First-principles data

PrMnGeO5 (P-1) was studied in r²SCAN+U, where its specific heat at constant volume at 298 K equals 0.433 kJ/(kg K).
Within r²SCAN+U, orthorhombic YMoO<sub>3</sub> (Pnma, No. 62) is found to have a specific heat at constant volume at 298 K of 0.424 kJ/(kg K).